CuPtCd4 [P4/mmm]; r²SCAN-L; volume 21 A^3/atom
Mo1 Se1 Te1 [P-3m1, trigonal]; r²SCAN+rVV10; volume 23 A^3/atom
L12 TiRh3; DFT-LDA; near-Fermi-level density of states (DOS, window half-width ≈ 0.2 eV) 0.957 states/eV per atom; average Fermi velocity 3.968 10⁵ m/s
ordered AlP0.6Sb0.4 [R3m, rhombohedral]; PET-OMAD-S (machine-learned potential); minimum optical phonon frequency ω_min at the Γ point (imaginary modes negative) 41.28 cm⁻¹; average lattice thermal conductivity at room temperature 22.03 W/(m·K); phonon thermal conductivity κph in the plane normal to c at room temperature 26.60 W/(m·K); κL,c(300 K) 12.89 W/(m·K); directionally averaged lattice thermal conductivity at room temperature without isotope scattering 22.25 W/(m·K)
Nb4 Ni3 Pd1 Ta4 [I4mm, tetragonal]; r²SCAN; formation enthalpy -0.2 eV per atom
F2 H5 N1 [Imm2, orthorhombic]; HSE06+D3; theoretical density 1.395 g/cm^3; average nearest-neighbor distance 1.058 Å; length of lattice vector a 4.395 Å; b lattice parameter 5.472 Å; length of lattice vector c 5.647 Å; mean first-shell distance at the F site 1.168 Å [measured: F2 H5 N1 (solid, Pmna): density 1.51 g/cm³]
Ag1 Au1 Ba4 Mg2 Sn4 [Imm2, orthorhombic]; GGA-PBEsol (remark: doubtful: it relaxed to a cell whose proportions differ from the given one's by over 8%); near-Fermi-level density of states (DOS, window half-width ≈ 0.4 eV) 0.763 states/eV per atom; Hill shear modulus 17.65 GPa; Young's modulus (Voigt–Reuss–Hill average) 45.11 GPa; νH 0.278; polycrystalline P-wave velocity 3.096 km s⁻¹; polycrystalline transverse sound velocity 1.716 km s⁻¹
ordered Al0.6In0.4P0.8Sb0.2 [P1, triclinic]; rev-vdW-DF2 (remark: doubtful: it includes the strain energy of another functional's geometry); ΔH_mix relative to In5P4Sb (I-4) and Al5P4Sb (I-4) 4.848 meV per atom